compound	symmetry	theory	remark	formation energy per atom [eV/atom]	expt.
FeSi	P6/mmm	MACE-MPA-0 (machine-learned potential)	-	-0.29	FeSi (P213): formation enthalpy -76.9 kJ/mol (298 K)
VRh	Cmmm	HSE06 hybrid DFT	doubtful: it includes the strain energy of another functional's geometry	-0.57	-